According to r2SCAN+rVV10 with HSE06 band edges, the point defect $\mathrm{Cu_{Ag}}$ in AgCuAl$_2$Te$_4$ (I$\bar{4}$) (in the growth that favours it most) has a defect formation energy at the valence band maximum (q = 0) of -0.01 eV.

According to r2SCAN+rVV10 with HSE06 band edges, the point defect $\mathrm{Br_{Se}}$ in CuTiPSe$_5$ (P$\bar{1}$) (site 2i at 0.06 0.23 0.53, in the growth that favours it most) has a defect formation energy at the valence band maximum (q = +1) of 0.62 eV, a defect formation energy at the valence band maximum (q = 0) of 0.89 eV and a defect formation energy at the valence band maximum (q = -1) of 1.98 eV.